Simulation summary

formula	space group	system	functional	remark	DOS within ~0.2 eV of EF [states/eV per atom]
La₃Zn₂Al	#123	(110) surface plane, 5.2 Å thick film	HISS+SOC	doubtful	0.597
Rb2TcCl2Br4	I4/mmm	-	DFT (LDA)	-	1.085
MgSc₃In₂	#164	(101̄0) surface plane, 4.3 Å thick film	HISS	-	0.721
Nb₅WMo₄	#123	(101) surface plane, 9.4 Å thick film	DFT (PBEsol)	-	0.933
IrNi₂Sb₆	#162	-	r2SCAN+rVV10	-	0.282
La3NPBi	P21/m	(001) surface, 9.3 Å film	WC	-	0.123
TiSnSSe₃	#8	atomically thin sheet, number of layers: 2	HSE06+D3(BJ)	-	0.106
Au₂Sn	#139	(001) surface plane, 12.7 Å thick film	DFT (r2SCAN)	-	0.346